First-principles data

With PBE, we obtain for the (100) surface of Ni₃Sn [Pmmn] (6.4 Å film) an E_surf of 1.4 J m⁻².
With PBEsol, we obtain for the (010) surface of TiGeSi [C2/c] (8.3 Å film) (remark: doubtful: it includes the strain energy of another functional's geometry) an E_surf of 1.7 J m⁻².